Simulation summary

| formula | space group | case | theory | remark | specific surface energy [J/m²] |
|---|---|---|---|---|---|
| Ca3Al2O6 | P1 | (100) surface | DFT (r2SCAN) | may be polar | 0.87 |